Simulation summary

crystal; system; method; remark; ¹⁷O C_Q [MHz]
amorphous In-Ga-Zn-O (In:Ga:Zn = 3:1:2); "O atom (bonded to 1 In, 1 Ga and 1 Zn; 2.93 Å from the defect) at an O vacancy (charge 0; the missing O was bonded to 1 In and 3 Zn; nearest metals In at 1.7 Å, Zn at 2.0 Å, Zn at 2.3 Å, Zn at 2.5 Å and Zn at 3.4 Å)"; HSE06 on r2SCAN geometries; "such values missed their lab check; a learned potential made the glass; it may ionize in a larger cell"; 5.80